Computed values

bare Ir(111), MoO2Cl2 adsorbed on a full inhibitor layer of butanethiol (bound by BuSH → C4H9S* + ½ H2; 5.7 per nm²), less one molecule per cell,, 1.59 nm² cell; transition-state theory on optB88-vdW//r2SCAN+rVV10 (remark: not checked against measurements; the adsorbed precursor is ionized, so this holds only at about one per cell; with estimated vibrations); Arrhenius desorption activation energy of the intact molecule at 400 °C 0.97 eV; log10[k_des,mol (s⁻¹)] at 250 °C 7.1; log10[k_des,mol (s⁻¹)] at 400 °C 9.2; log10[k_des,mol (s⁻¹)] at 550 °C 10.5
bare Mo(110) surface, MoO2Cl2 adsorbed on a full inhibitor layer of iodoethane (bound by EtI → C2H5* + I*; 2.6 per nm²), less one molecule per cell,, 1.54 nm² surface unit cell; transition-state theory on rev-vdW-DF2//r2SCAN+rVV10 (remark: not checked against measurements; its electronic state is in doubt; with estimated vibrations); Arrhenius desorption activation energy of the intact molecule at 400 °C 3.19 eV; log10[k_des,mol (s⁻¹)] at 250 °C -12.6; log10[k_des,mol (s⁻¹)] at 400 °C -5.7; log10[k_des,mol (s⁻¹)] at 550 °C -1.4
bare TaN(100) (cubic, distorted), MoO2Cl2 adsorbed on a full inhibitor layer of (dimethylamino)trimethylsilane (bound by SiMe3(NMe2) → SiC5H14N* + ½ H2; 1.9 per nm²), less one molecule per cell,, 1.54 nm² surface unit cell; transition-state theory on rev-vdW-DF2//r2SCAN+rVV10 (remark: not checked against measurements; a better pose may have been missed; its electronic state is in doubt; the ideal slab's distortion is peculiar to this cell; with estimated vibrations); Arrhenius desorption activation energy of the intact molecule at 400 °C 4.76 eV; log10[k_des,mol (s⁻¹)] at 250 °C -26.1; log10[k_des,mol (s⁻¹)] at 400 °C -15.9; log10[k_des,mol (s⁻¹)] at 550 °C -9.4
bare Cu(111) surface, bis(hexafluoroacetylacetonato)copper adsorbed on a full inhibitor layer of aniline (bound by aniline → C6H6N* + ½ H2; 5.4 per nm²), 1.48 nm² surface unit cell; transition-state theory on rev-vdW-DF2//r2SCAN+rVV10 (remark: not checked against measurements; crowded by its periodic images; with estimated vibrations); Arrhenius desorption activation energy of the intact molecule at 250 °C 0.88 eV; log10[k_des,mol (s⁻¹)] at 150 °C 8.3; log10[k_des,mol (s⁻¹)] at 250 °C 10.3; log10[k_des,mol (s⁻¹)] at 350 °C 11.7
a-HfO₂ with a surface OH coverage of 6.7 per nm², HfCl4 adsorbed on a full inhibitor layer of butylamine (bound by BuNH2 + OH* → C4H10N* + H2O; 4.2 per nm²), 1.19 nm² surface unit cell; transition-state theory on HSE06-D3(BJ)//r2SCAN+rVV10 (remark: not checked against measurements; it binds more strongly between the inhibitors; one patch of a glass that a learned potential made; rates may be too high at low temperature; with estimated vibrations); Arrhenius desorption activation energy of the intact molecule at 250 °C 0.91 eV; log10[k_des,mol (s⁻¹)] at 150 °C 7.4; log10[k_des,mol (s⁻¹)] at 250 °C 9.4; log10[k_des,mol (s⁻¹)] at 350 °C 10.8
amorphous SiO₂ after drying, with exposed, strained Si and a free OH coverage of 1.4 per nm², HfCl4 adsorbed, 1.45 nm² surface unit cell; transition-state theory on optB88-vdW//r2SCAN+rVV10 (remark: not checked against measurements; one patch of a glass that a learned potential made; the slab has a lower form); Arrhenius desorption activation energy of the intact molecule at 250 °C 1.14 eV; log10[k_des,mol (s⁻¹)] at 150 °C 3.5; log10[k_des,mol (s⁻¹)] at 250 °C 6.2; log10[k_des,mol (s⁻¹)] at 350 °C 7.9; log10[k_des,mol (s⁻¹)] at 450 °C 9.1
Si(100)-2×1 fully covered by H–Si–Si–NH₂ dimers with the same orientation along the row, HfCl4 adsorbed on a full inhibitor layer of butanethiol (bound by BuSH + NH2* → C4H9S* + NH3; 3.4 per nm²), less one molecule per cell,, 1.18 nm² surface unit cell; transition-state theory on optB88-vdW//r2SCAN+rVV10 (remark: not checked against measurements; with estimated vibrations); Arrhenius desorption activation energy of the intact molecule at 250 °C 1.49 eV; log10[k_des,mol (s⁻¹)] at 150 °C 0.4; log10[k_des,mol (s⁻¹)] at 250 °C 3.8; log10[k_des,mol (s⁻¹)] at 350 °C 6.1
bare Co(0001) surface, dicarbonyl(cyclopentadienyl)cobalt adsorbed on a full inhibitor layer of aniline (bound by aniline → C6H6N* + ½ H2; 2.0 per nm²), less one molecule per cell,, 1.47 nm² surface unit cell; transition-state theory on r2SCAN+rVV10 (remark: not checked against measurements; with estimated vibrations); Arrhenius desorption activation energy of the intact molecule at 250 °C 2.75 eV; log10 of the frequency factor for molecular desorption in s⁻¹ at 250 °C 18.7; log10[k_des,mol (s⁻¹)] at 150 °C -14.1; log10[k_des,mol (s⁻¹)] at 250 °C -7.9; log10[k_des,mol (s⁻¹)] at 350 °C -3.6
bare Ru(0001) surface, tris(acetylacetonato)ruthenium adsorbed on a full inhibitor layer of bis(dimethylamino)dimethylsilane (bound by SiMe2(NMe2)2 → SiC6H17N2* + ½ H2; 1.9 per nm²), 1.57 nm² surface unit cell; transition-state theory on rev-vdW-DF2//r2SCAN+rVV10 (remark: not checked against measurements; with estimated vibrations); Arrhenius desorption activation energy of the intact molecule at 250 °C 0.83 eV; log10[k_des,mol (s⁻¹)] at 150 °C 9.6; log10[k_des,mol (s⁻¹)] at 250 °C 11.6; log10[k_des,mol (s⁻¹)] at 350 °C 12.8
bare TiN(100), Mo(CO)6 adsorbed on a full inhibitor layer of 1-hexyne (bound by BuCCH → C6H9* + ½ H2; 5.6 per nm²), less one molecule per cell,, 1.78 nm² cell; transition-state theory on rev-vdW-DF2//r2SCAN+rVV10 (remark: not checked against measurements; with estimated vibrations); Arrhenius desorption activation energy of the intact molecule at 250 °C 0.39 eV; log10[k_des,mol (s⁻¹)] at 150 °C 11.7; log10[k_des,mol (s⁻¹)] at 250 °C 12.6
bare W(110) surface, bis(tert-butylimido)bis(dimethylamido)molybdenum adsorbed on a full inhibitor layer of aniline (bound by aniline → C6H6N* + ½ H2; 2.7 per nm²), 1.48 nm² surface unit cell; transition-state theory on optB88-vdW//r2SCAN+rVV10 (remark: not checked against measurements; with estimated vibrations); Arrhenius desorption activation energy of the intact molecule at 250 °C 1.17 eV; log10[k_des,mol (s⁻¹)] at 150 °C 5.8; log10[k_des,mol (s⁻¹)] at 250 °C 8.5; log10[k_des,mol (s⁻¹)] at 350 °C 10.3
amorphous MoO₃ with 4.1 × 10¹⁴ OH/cm² (model of Mo native oxide), (1,3-cyclohexadiene)(p-cymene)ruthenium adsorbed, 1.46 nm² surface unit cell; transition-state theory on rev-vdW-DF2//r2SCAN+rVV10 (remark: not checked against measurements; one patch of a glass that a learned potential made); Arrhenius desorption activation energy of the intact molecule at 250 °C 1.41 eV; log10[k_des,mol (s⁻¹)] at 150 °C 2.0; log10[k_des,mol (s⁻¹)] at 250 °C 5.2; log10[k_des,mol (s⁻¹)] at 350 °C 7.3; log10[k_des,mol (s⁻¹)] at 450 °C 8.9
Si0.5Ge0.5(100), with OH on each dimer's Si and H on its Ge, on alternate sides of the row, MoOCl4 adsorbed, 1.22 nm² cell; transition-state theory on r2SCAN+rVV10 (remark: not checked against measurements; an electron probably moves on adsorption; one random arrangement of the alloy); Arrhenius desorption activation energy of the intact molecule at 250 °C 1.69 eV; log10 of the frequency factor for molecular desorption in s⁻¹ at 250 °C 16.6; log10[k_des,mol (s⁻¹)] at 150 °C -3.5; log10[k_des,mol (s⁻¹)] at 250 °C 0.3; log10[k_des,mol (s⁻¹)] at 350 °C 2.9; log10[k_des,mol (s⁻¹)] at 450 °C 4.8
bare Rh(111) surface, HfCl4 adsorbed on a full inhibitor layer of aniline (bound by aniline → C6H6N* + ½ H2; 3.0 per nm²), less one molecule per cell,, 0.99 nm² surface unit cell; transition-state theory on optB88-vdW//r2SCAN+rVV10 (remark: not checked against measurements; its electronic state is in doubt; r2SCAN+rVV10's magnetism here may be an artefact; the inhibitors move aside, over an unknown barrier; with estimated vibrations); Arrhenius desorption activation energy of the intact molecule at 250 °C 1.56 eV; log10[k_des,mol (s⁻¹)] at 150 °C -1.1; log10[k_des,mol (s⁻¹)] at 250 °C 2.5; log10[k_des,mol (s⁻¹)] at 350 °C 4.9
pristine (110) surface of RuO₂, tetrakis(dimethylamido)hafnium adsorbed, 1.18 nm² surface unit cell; transition-state theory on rev-vdW-DF2//r2SCAN+rVV10 (remark: this method missed its lab check on desorption; its electronic state is in doubt; r2SCAN+rVV10's magnetism here may be an artefact); Arrhenius desorption activation energy of the intact molecule at 250 °C 3.92 eV; log10[k_des,mol (s⁻¹)] at 150 °C -22.5; log10[k_des,mol (s⁻¹)] at 250 °C -13.5; log10[k_des,mol (s⁻¹)] at 350 °C -7.5; log10[k_des,mol (s⁻¹)] at 450 °C -3.1
a-Al₂O₃ with a surface OH coverage of 7.2 per nm², bis(acetylacetonato)dioxomolybdenum adsorbed on a full inhibitor layer of acetic acid (bound by AcOH + OH* → C2H3O2* + H2O; 5.4 per nm²), 1.11 nm² surface unit cell; transition-state theory on HSE06-D3(BJ)//r2SCAN+rVV10 (remark: not checked against measurements; crowded by its periodic images; one patch of a glass that a learned potential made; the reference layer relaxed to a lower form; the slab has a lower form; with estimated vibrations); Arrhenius desorption activation energy of the intact molecule at 250 °C 0.88 eV; log10[k_des,mol (s⁻¹)] at 150 °C 8.1; log10[k_des,mol (s⁻¹)] at 250 °C 10.1; log10[k_des,mol (s⁻¹)] at 350 °C 11.4